Calculated properties

compound & symmetry & case & theory & result \\
\hline
warwickite MgGaO4B & - & - & hybrid DFT (HSE06) & theoretical direct band gap 5.31 eV \\
Y2BiSe & R-3m & - & r2SCAN+rVV10, from the Fermi surface & mean plasma frequency 3.93 eV \\
Cu2Ca3O5 & Immm, orthorhombic & - & DFT (r2SCAN) & largest local moment 0.48 μ_B; saturation magnetisation μ_0M_s 0.00 T; energetic preference for ferromagnetism over the lowest-lying alternative ordering -85 meV per magnetic atom \\
ZrGeO4 & I41/a, tetragonal & - & G₀W₀@r2SCAN & G0W0 Fermi surface complexity factor for holes 3.3; G0W0 hole effective mass along the lightest direction 2.40 m0; mh* (G0W0, heaviest direction) 21.33 m0; assured hole complexity factor (G0W0) 2.9; assured hole DOS mass mdh from single-shot GW 5.06 m0 \\
SnCdTl2S4 & I-42m, tetragonal & - & r2SCAN+rVV10 & static k value 26.8 \\
NiSrN & P42/mmc, tetragonal & double counting: following, bands: r2scan, kelvin: 600, wavelength: 5000 & r2SCAN+DMFT at 600 K with no U on the anions & Eg from paramagnetic DMFT optics 0.0 eV; DMFT reflectance at 5000 nm 78 %; DMFT-calculated linear absorption coefficient for 5000 nm light 33.0 per μm; DMFT optical spectral weight below 0.5 eV relative to band theory 87 %; flat-surface solar absorptivity calculated by DMFT 60.7 %; visible light transmittance of a 10 nm metal film (DMFT) 71 % \\
TcSc2Ge2 & P4/mbm, tetragonal & - & isotropic Eliashberg theory in r2SCAN & r2SCAN superconducting transition temperature from isotropic Eliashberg theory including any spin-orbit correction 2.1 K \\
(10-14)-oriented Al3NiZr2 surface & R-3m, rhombohedral & - & DFT (r2SCAN) & γ_surf 2.04 J/m² \\